Ti5Si3 in P63/mcm, Pt substituting for Ti (15-fold site), 1 in 20 | HSE | D(E) averaged from about 0.4 eV below to about 0.4 eV above E<sub>F</sub> 0.457 states/eV per atom
AlGaNiRu in Pmmm | rev-vdW-DF2 | D(E) averaged from about 0.4 eV below to about 0.4 eV above E<sub>F</sub> 0.337 states/eV per atom
BiInPt<sub>5</sub> in P4/mmm, point defect V<sub>Pt</sub><sup>×</sup> (12-fold site), calculated in a cell of 28 atoms | r2SCAN+SOC | D(E) averaged from about 0.4 eV below to about 0.4 eV above E<sub>F</sub> 0.412 states/eV per atom
AgInPdZn in F-43m, point defect Au<sub>Zn</sub>, substituted fraction x = 1/8 | GGA-PBEsol | D(E) averaged from about 0.4 eV below to about 0.4 eV above E<sub>F</sub> 0.292 states/eV per atom
Cu<sub>3</sub>Ga<sub>2</sub>Mg in P6<sub>3</sub>/mmc, point defect Ag<sub>Mg</sub>, substituted fraction x = 1/6 | GGA-PBEsol | D(E) averaged from about 0.4 eV below to about 0.4 eV above E<sub>F</sub> 0.275 states/eV per atom
Ir3Co4Pt in P4mm, Zn substituting for Ir (site 2 of 3), 16.7% Zn | optB88-vdW | D(E) averaged from about 0.4 eV below to about 0.4 eV above E<sub>F</sub> 1.280 states/eV per atom | spin polarization near the Fermi level -24.80 % | cell spin magnetic moment 10.96 Bohr magnetons | largest local magnetic moment (spin contribution) 1.651 Bohr magnetons
LaSc<sub>2</sub>Zn in P4/mmm, point defect V<sub>La</sub><sup>×</sup>, calculated in a cell of 32 atoms | vdW-DF2 | D(E) averaged from about 0.4 eV below to about 0.4 eV above E<sub>F</sub> 1.412 states/eV per atom
C<sub>5</sub>Nb<sub>2</sub>Si<sub>2</sub>Zr in P3m1, point defect P<sub>C</sub> (next to 3 Nb and 1 Si), substituted fraction x = 1/20 | HISS | D(E) averaged from about 0.4 eV below to about 0.4 eV above E<sub>F</sub> 0.166 states/eV per atom